{"formula": "disilicon dinitride oxide", "sg": "No. 36", "case": "P atom occupying a Si lattice site adjacent to a B atom occupying a Si lattice site, charge -1, spin 1/2, about C1 symmetry, nucleus: B with 1 O at 1.47 Å and 3 N at 1.57 to 1.59 Å, part of the defect, 3.03 Å from the atom with the most spin", "xc": "r2SCAN on HSE06 geometries", "remark": "this charge is never the stable one", "¹¹B quadrupolar coupling constant C_Q [MHz]": -0.25, "atomic spin population (Voronoi partitioning) [electrons]": 0.060}
{"formula": "cubic boron nitride", "case": "N vacancy adjacent to a Mg atom occupying a B lattice site, charge -1, spin 1/2, about Cs symmetry, nucleus: B with 3 N at 1.54 to 1.55 Å, with the most spin", "xc": "HSE", "¹¹B quadrupolar coupling constant C_Q [MHz]": -1.02, "asymmetry parameter of the electric-field-gradient (EFG) tensor": 0.09, "atomic spin population (Voronoi partitioning) [electrons]": 0.524, "site-projected net spin of s character (PAW sphere) [electrons]": 0.059, "net p-electron spin within the atom's projector augmented-wave sphere [electrons]": 0.297}